Simulation summary

| crystal | symmetry | case | theory | remark | result |
|---|---|---|---|---|---|
| orthorhombic Ta2Ge | #62 | dilute Y dopant | r²SCAN | it replaces Ta | solution enthalpy at the solid solubility limit 0.66 eV; change in volume on solute incorporation 8.7 Å³ per solute atom |
| tetragonal Ta4N5 | #87 | dilute Sr incorporated on the Ta sublattice (SrTa) | r²SCAN | - | solution enthalpy at the solid solubility limit 3.21 eV; change in volume on solute incorporation 10.6 Å³ per solute atom |
| NiAs-type ScTe | #194 | dilute Zn dopant | r²SCAN+rVV10 | it replaces Te | solution enthalpy at the solid solubility limit 0.66 eV; change in volume on solute incorporation -4.3 Å³ per solute atom |
| η2-CuAl | C2/m | dilute Ag solute | r²SCAN | it replaces Al | solution enthalpy at the solid solubility limit 0.32 eV; change in volume on solute incorporation 2.5 Å³ per solute atom |
| C49 ZrSi2 | - | dilute Ba dopant | r²SCAN | it replaces Zr | solution enthalpy at the solid solubility limit 4.23 eV; change in volume on solute incorporation 22.9 Å³ per solute atom |
| hexagonal ZrRhSn | #190 | dilute Al dopant | r²SCAN | it replaces Sn | solution enthalpy at the solid solubility limit 0.19 eV; change in volume on solute incorporation -5.0 Å³ per solute atom |
| tetragonal Nb3Si | #82 | dilute Ti dopant | r²SCAN | it replaces Nb | solution enthalpy at the solid solubility limit 0.28 eV; change in volume on solute incorporation -1.1 Å³ per solute atom |
| tetragonal CoCu2Al7 | #128 | dilute Si dopant | r²SCAN | it replaces Al | solution enthalpy at the solid solubility limit 0.47 eV; change in volume on solute incorporation -2.9 Å³ per solute atom |
| Hf2Ga3 | Fdd2 | dilute Zn solute | r²SCAN | it replaces Ga | solution enthalpy at the solid solubility limit 0.16 eV; change in volume on solute incorporation -0.5 Å³ per solute atom |
| rhombohedral YNi12B6 | #166 | dilute Te dopant | r²SCAN | it replaces Y | solution enthalpy at the solid solubility limit 3.40 eV; change in volume on solute incorporation 3.6 Å³ per solute atom |
| rock-salt TaC | Fm-3m | dilute Sn solute | r²SCAN | it replaces Ta | solution enthalpy at the solid solubility limit 3.99 eV; change in volume on solute incorporation 4.0 Å³ per solute atom |
| orthorhombic Y8Si11 | #44 | dilute Ag dopant | r²SCAN | it replaces Si | solution enthalpy at the solid solubility limit 0.42 eV; change in volume on solute incorporation 7.8 Å³ per solute atom |
| La10Si8O3 | P6/mmm | dilute Al solute | r²SCAN | it replaces Si | solution enthalpy at the solid solubility limit 0.18 eV; change in volume on solute incorporation 6.8 Å³ per solute atom |
| hexagonal BaNi9As5 | #194 | dilute Si dopant | r²SCAN | it replaces As | solution enthalpy at the solid solubility limit 0.12 eV; change in volume on solute incorporation -2.6 Å³ per solute atom |
| L12 ScAl3 | - | dilute Cu dopant | r²SCAN | it replaces Al | solution enthalpy at the solid solubility limit 0.08 eV; change in volume on solute incorporation -3.7 Å³ per solute atom |
| Cu3Au-type Ni3Pt | - | dilute Pd dopant | r²SCAN | it replaces Pt | solution enthalpy at the solid solubility limit 0.06 eV; change in volume on solute incorporation 0.1 Å³ per solute atom; impurity moment μ_imp 0.3 μ_B |
| alpha-IrSn4 | - | dilute Cu dopant | r²SCAN | it replaces Sn | solution enthalpy at the solid solubility limit 0.33 eV; change in volume on solute incorporation -6.9 Å³ per solute atom |
| tetragonal YPd2Ge2 | #139 | dilute S dopant | r²SCAN | it replaces Ge | solution enthalpy at the solid solubility limit 2.17 eV; change in volume on solute incorporation -1.5 Å³ per solute atom |
| orthorhombic LuPt2Si | #62 | dilute Fe dopant | r²SCAN | it replaces Si | solution enthalpy at the solid solubility limit 0.75 eV; change in volume on solute incorporation 2.0 Å³ per solute atom; impurity moment μ_imp 3.2 μ_B |
| MoP | P-6m2 | dilute Ca solute | r²SCAN | it replaces Mo | solution enthalpy at the solid solubility limit 2.77 eV; change in volume on solute incorporation 11.4 Å³ per solute atom |
| cubic Zr3Zn3N | #227 | dilute Ta dopant | r²SCAN | it replaces Zr | solution enthalpy at the solid solubility limit 0.34 eV; change in volume on solute incorporation -3.7 Å³ per solute atom |
| monoclinic Y5Ru2 | #15 | dilute Al dopant | r²SCAN | it replaces Y | solution enthalpy at the solid solubility limit 0.81 eV; change in volume on solute incorporation -17.8 Å³ per solute atom |
| H-phase Ti2AlN | - | dilute Mg dopant | r²SCAN | it replaces Al | solution enthalpy at the solid solubility limit 0.42 eV; change in volume on solute incorporation 4.2 Å³ per solute atom |
| orthorhombic ScTi2N3 | #71 | dilute Mn dopant | r²SCAN | it replaces Sc | solution enthalpy at the solid solubility limit 0.30 eV; change in volume on solute incorporation -1.7 Å³ per solute atom; impurity moment μ_imp 3.8 μ_B |
| ScB12 | Fm-3m | dilute Mg solute on Sc's site | r²SCAN | - | solution enthalpy at the solid solubility limit 1.32 eV; change in volume on solute incorporation 0.8 Å³ per solute atom; maximum binding energy between the solute and a neighbouring vacancy 0.19 eV |
| tetragonal BaAu3Ge | #129 | dilute Si dopant | r²SCAN | it replaces Ge | solution enthalpy at the solid solubility limit -0.03 eV; change in volume on solute incorporation -4.2 Å³ per solute atom |
| ScAu | Pm-3m | dilute Al solute | r²SCAN | it replaces Au | solution enthalpy at the solid solubility limit -0.03 eV; change in volume on solute incorporation 0.2 Å³ per solute atom |
| epsilon1-Cu3Ge | - | dilute Ga dopant | r²SCAN | it replaces Ge | solution enthalpy at the solid solubility limit -0.05 eV; change in volume on solute incorporation -1.0 Å³ per solute atom |
| cubic Cr3Ge | #223 | dilute C incorporated on the Ge sublattice (CGe) | r²SCAN | - | solution enthalpy at the solid solubility limit 3.25 eV; change in volume on solute incorporation -4.4 Å³ per solute atom; impurity moment μ_imp 0.1 μ_B |
| V5Si3 | P63/mcm | dilute Fe solute | r²SCAN | it replaces V | solution enthalpy at the solid solubility limit 0.66 eV; change in volume on solute incorporation -2.9 Å³ per solute atom; impurity moment μ_imp 1.9 μ_B |
| MnPt | P4/mmm | dilute Ti solute | r²SCAN | it replaces Mn | solution enthalpy at the solid solubility limit 0.20 eV; change in volume on solute incorporation 2.6 Å³ per solute atom; impurity moment μ_imp 0.6 μ_B |
| C11b WSi2 | - | dilute Ge dopant | r²SCAN | it replaces Si | solution enthalpy at the solid solubility limit 0.35 eV; change in volume on solute incorporation 2.5 Å³ per solute atom |